Q: What does transition-state theory on optB88-vdW//r2SCAN+rVV10 (no better than guessing on published processes) give for the initial uptake of bis(cyclopentadienyl)dimethylhafnium after the inhibitor aniline (100 Pa; a layer with a one-molecule gap in each cell wherever it stays) on bare W(110) versus amorphous Si3N4 with 4.3 NH2 and 4.3 NH per nm² (precursor at 10 Pa) (remark: r2SCAN+rVV10 missed its lab check on sticking probabilities; first steps on ideal surfaces, not a film's selectivity; one patch of a glass that a learned potential made; the limits are for a further step that takes 1 s or no time; the slab has a lower form; this approach missed its lab check on selectivity; uptake on W(110) is rough)?
A: The lower limit of the common logarithm of the W(110)-to-Si3N4 uptake-rate ratio at 150 °C is -3.3, the lower limit of the common logarithm of the W(110)-to-Si3N4 uptake-rate ratio at 250 °C is -5.3, the lower limit of the common logarithm of the W(110)-to-Si3N4 uptake-rate ratio at 350 °C is -6.6, the log10(uptake rate on W(110) / uptake rate on Si3N4) at 150 °C, upper limit is 7.0, the log10(uptake rate on W(110) / uptake rate on Si3N4) at 250 °C, upper limit is 6.9 and the log10(uptake rate on W(110) / uptake rate on Si3N4) at 350 °C, upper limit is 6.4.